Computed values

| compound | symmetry | theory | result |
|---|---|---|---|
| Gd5O4(TeO3)2Br3 | C2/m | r2SCAN shifted to the HSE06 gap | zero-frequency electronic refractive index 2.04; electronic part of the relative permittivity (εel) 4.17; refractive index n (λ = 589 nm) 2.10; birefringence Δn at long wavelengths 0.086; Δn at 589 nm 0.096; Abbe number 27 |
| Hf6CuBi2 | P-62m | r2SCAN | imaginary part of the dielectric constant due to interband transitions at 0.5 eV 27; imaginary part of the dielectric constant due to interband transitions at 0.75 eV 25; imaginary part of the dielectric constant due to interband transitions at 1 eV 30; imaginary part of the dielectric constant due to interband transitions at 1.25 eV 25; imaginary part of the dielectric constant due to interband transitions at 1.5 eV 22; imaginary part of the dielectric constant due to interband transitions at 2 eV 18 |
| C32H30CoN2O10 | P-1 | r2SCAN+rVV10 | stiffness coefficient c45 -1.6 GPa; stiffness coefficient c46 1.2 GPa; stiffness coefficient c56 0.4 GPa |
| orthorhombic perovskite SrPuO3 | - | r2SCAN | net spin moment 0.80 μB/atom |
| tetragonal spinel LiZnNbO4 | - | r2SCAN | mean Bader basin volume V_Bader of Li 3.0 Å³; mean Bader basin volume V_Bader of Zn 10.6 Å³; mean Bader basin volume V_Bader of Nb 9.0 Å³; mean Bader basin volume V_Bader of O 13.6 Å³ |
| Ca2Cu7Ga | P-4m2 | r2SCAN | density of states at the Fermi level 0.43 per eV per atom |
| BaPbCu2F8 | I422 | r2SCAN+U | occupation n_3d per Cu atom 9.1; occupied Cu 3d band center relative to the valence band maximum -2.83 eV; occupation n_2p per F atom 5.7; occupied F 2p band center relative to the valence band maximum -2.59 eV |
| Eu2Co3O8 | C2/m | r2SCAN+U | electron m* (∥ b) 33 m_0; electron effective mass along a direction 30° from [101] 35 m_0 |
| RbPuIrO6 | C2/m | r2SCAN+U | worst-axis resistivity scaling figure of merit ρ0 × λ 264 ×10⁻¹⁶ Ω m²; degree of transport spin polarisation 26 % |
| Nb6PdPt | Pm-3 | r2SCAN | mean Bader basin volume V_Bader of Nb 15.8 Å³; mean Bader basin volume V_Bader of Pd 20.6 Å³; mean Bader basin volume V_Bader of Pt 23.2 Å³ |
| Ba5Sr2In5 | R-3m | r2SCAN | unscreened Drude plasma energy 1.65 eV; lowest plasmon energy 9.13 eV; quasi-static Q_LSPR (−ε1/ε2) at 633 nm 0.57; αs (opaque sample) 42 %; daylight transmission at 10 nm thickness 44 %; width of the hyperbolic frequency range 0.00 eV |
| MoRh2 | Pnma | r2SCAN | worst-axis resistivity scaling figure of merit ρ0 × λ 16.2 ×10⁻¹⁶ Ω m² |
| MgAs2Se4 | R-3m | r2SCAN+rVV10 | ∂Eg/∂p -67.3 meV/GPa; calculated slope of Eg versus the natural logarithm of volume 2.50 eV; calculated change in the smallest direct energy gap per unit volumetric strain 4.91 eV; bulk modulus −V(∂P/∂V) 37.1 GPa |
| ScAg3Zn4 | P4/mmm | r2SCAN | NN Ag–Zn separation 2.71 Å; NN Sc–Zn separation 2.81 Å |
| Zr8C2N | C2/m | r2SCAN | intraband plasma frequency 2.55 eV; vF,rms 2.75 ×10⁵ m/s; ρ0 × λ 22.3 ×10⁻¹⁶ Ω m²; plasma frequency along the direction where it is lowest 2.25 eV; largest principal plasma frequency 2.94 eV; figure of merit ρλ along the optimal transport axis 17.7 ×10⁻¹⁶ Ω m² |
| NbRhZn | P-62m | r2SCAN | G 61.0 GPa; tensile modulus 166 GPa; Poisson's ratio σ 0.36; mass density 9.63 g cm⁻³; bulk modulus −V(∂P/∂V) 196 GPa; universal anisotropy factor AU 0.25 |
| FeNi8Pd3 | Pm | r2SCAN | cell volume per atom 11.9 Å³ per atom |
| Pd4SnTe | Cmcm | r2SCAN | NN Pd–Te separation 2.73 Å; NN Pd–Sn separation 2.74 Å |
| Rb2Na2TeS | P4mm | r2SCAN + spin-orbit coupling | VB spin splitting 0.00 meV; conduction-band spin splitting 0.00 meV |
| ordered Sr0.25Ca0.75Zn2 | R3m | r2SCAN | imaginary part of the dielectric constant due to interband transitions at 3 eV 4.4; imaginary part of the dielectric constant due to interband transitions at 5 eV 6.5 |
| CePtAl4Ge2 | R-3m | r2SCAN | mean Bader effective charge QB of Ce 1.49 e; mean Bader effective charge QB of Pt -4.45 e; mean Bader effective charge QB of Al 1.87 e; mean Bader effective charge QB of Ge -2.26 e |
| CaHAsO4·2H2O | Cc | r2SCAN + spin-orbit coupling | VB spin splitting 1 meV; conduction-band spin splitting 0.00 meV |
| Y2RuRhGe2 | Pmc2_1 | r2SCAN | partial DOS of Y 4d states at EF per eV and Y atom 0.48; partial DOS of Ru 4d states at EF per eV and Ru atom 0.57; partial DOS of Rh 4d states at EF per eV and Rh atom 0.34; partial DOS of Ge 4s states at EF per eV and Ge atom 0.029; partial DOS of Ge 4p states at EF per eV and Ge atom 0.33 |
| K2NaNpSe4 | P2/m | r2SCAN+rVV10 shifted to the HSE06 gap | zero-frequency electronic refractive index 2.60; electronic part of the relative permittivity (εel) 6.78; refractive index n (λ = 589 nm) 2.37; birefringence Δn at long wavelengths 0.506; Δn at 589 nm 0.489; photon energy at which the direct absorption coefficient reaches 1 μm⁻¹ 1.17 eV |